According to PBEsol ΔSCF on r²SCAN+rVV10 geometries, an O atom (bonded to H and C, and to Al of the surface) of intact adsorbed iPrOH on bare (10$\bar{1}$0) face of AlN (coverage 1.08 per nm²) (remark: its lab check passed, but had no case like this; at best metastable, as a reacted form is lower) has an O 1s core-level binding energy (CLBE, from the surface's pre-adsorption vacuum level, aligned to one measured peak) of 539.45 eV.